In-Ga-Zn oxide (amorphous, 1:3:2 metal atomic ratio), Ga atom (bonded to 5 O; 3.86 Å from the defect) at an O vacancy (charge 0; the missing O was bonded to 1 In and 2 Ga; nearest metals Ga at 1.6 Å, Ga at 1.8 Å, In at 2.5 Å, Ga at 3.0 Å and Zn at 3.2 Å) by HSE06 on r²SCAN geometries (remark: such values missed their lab check; a learned potential made the glass) → C_Q(⁷¹Ga) 23.5 MHz
the aqueous cleavage of the Ti-O bond of Ti(OH)2F-OTi(OH)3 (a cluster model of TiO2) by HCl, 3 further explicit waters, etchant at 1 mol/L, its parts already together, a second alternative to the lowest path found, a path on which the metal first binds the new group by PBE0-D3(BJ)/SMD//B3LYP-D4 (remark: this method missed its lab check; the metal has fewer neighbors than in many solids, so may react far more easily than its film; the metal may hold too few waters; ωB97M-V's barriers on metals are below measured ones; forms with a further bridge, which can be much lower, were left out) → activation free energy at 25 °C (largest rise from the reactants or any earlier minimum) 37.1 kJ mol⁻¹
hafnium diffusion along the Σ5 (210)[001] symmetric tilt grain boundary in fcc iridium by RPBE (remark: the same calculation in r2SCAN missed its lab check) → activation enthalpy of diffusion in the [001] direction, including any defect formation enthalpy 2.81 eV, activation enthalpy of diffusion in the [1-20] direction, including any defect formation enthalpy 3.40 eV
gas-phase dissociation VHEt3 → VHEt2 + C2H5 by CCSD(T)//ωB97X-D3(BJ) (remark: not checked against measurements; some of this molecule's thresholds have a large triples correction) → BDE at 0 K 1.96 eV
thermal ALD of Ni2Al3 on Al-terminated Ni2Al3(10-11) from Ni(dmap)2, then Al(CH3)3, doses: 10 Pa for 2 s then 100 Pa for 10 s, with 5 s purges, dmap: 1-dimethylamino-2-propoxide by a mean-field microkinetic model on rev-vdW-DF2 (worse than guessing on published processes) (remark: this model missed its lab check; growth from the precursor alone may be false; the precursor already loosens a ligand as it lands; the model has no sink for the precursor's carbon, so any that stays limits growth; saturation is unsure, as dense layers rebuild the surface; unlimited, CVD-like growth from an endless supply of gas, with solid C favoured; not yet steady) → net growth per cycle (GPC) of Al at 300 °C 0.39 atoms/nm², net growth per cycle (GPC) of Ni at 300 °C 0.20 atoms/nm²
amorphous In-Ga-Zn oxide (In:Ga:Zn = 5:1:6), O atom (bonded to 3 In and 1 Zn; 3.23 Å from the defect) at an O vacancy holding one H (charge -1; as H on metal; the missing O was bonded to 4 Zn; nearest metals Zn at 1.8 Å, Zn at 1.9 Å, Zn at 2.1 Å, Zn at 2.1 Å and Ga at 3.5 Å) by LAK on r²SCAN geometries (remark: such values missed their lab check; a learned potential made the glass; it may ionize in a larger cell; metals trap two of the electrons, and in HSE06 such forms are almost never as stable as charge +1; the sign means little, as η is near 1) → C_Q (e²qQ/h) of ¹⁷O 1.43 MHz
Al-site Co at the commensurate RuAl(110)/3C-SiC(111) heterointerface, Si-terminated on the SiC side, 1 solute per 1.64 nm², 13:20 surface unit cell match, twist angle 16.1°, SiC strain 0.8% and -1.3% by DFT-r2SCAN (remark: not checked against measurements; an idealized interface, with no sites tried inside the SiC; includes a transfer of charge that parted faces wouldn't have) → segregation energy at the SiC fracture surface relative to substitutional solute in bulk RuAl (negative if favourable) 1.73 eV
gaseous Te(CF3)2, name: bis(trifluoromethyl)tellurium by binary-encounter-Bethe (BEB) theory on G0W0 levels//ωB97X-D3(BJ) (remark: this method missed its lab check) → peak total electron-impact ionisation cross-section 14.1 Å²
cristobalite-like GeSe2 (space group I-42d), Co on Ge's site by r²SCAN+rVV10 with HSE06 band edges (remark: such peaks were too low in GaN; this method missed its lab check on levels) → free-to-bound emission peak (radiative hole capture, initial q = -2) 1.31 eV
clean Pt(111) single-crystal surface, ordered monolayer of the alkyne C12H5F17 (R-C≡CH → RCC* + ½ H2, R = 1H,1H,2H,2H-perfluorodecyl), 3 molecules/nm², 1 per cell by rev-vdW-DF2 → total number of gauche linkages in the tails 0 per cell, average number of bonds to the surface 4 per molecule, avg. bond length, adsorbate C to substrate Pt 2.06 Å
amorphous In-Ga oxide (In:Ga = 1:2), Ga atom (bonded to 5 O at 1.89 to 2.04 Å), defect-free, quenched sample 3 by DFT-r2SCAN (remark: such values missed their lab check; a learned potential made the glass) → C_Q(⁷¹Ga) 12.7 MHz, η_Q 0.43
vacuum-separated ZrO2 (101) slab containing 6 cation planes and constructed from the tetragonal structure (space group P42/nmc), (hkl) on the 3.6 × 3.6 × 5.2 Å cell, no adsorbates, 1 Sn replacing Zr per 45 Å² in-plane cell, dopants in the first subsurface cation plane by r²SCAN on r²SCAN+rVV10 geometries (remark: not checked against measurements) → solution energy (taking up rutile SnO2 and giving off monoclinic ZrO2) 0.418 eV per Sn, change in vacuum-level discontinuity on dopant incorporation (surface near the dopants minus remote surface) 0.02 eV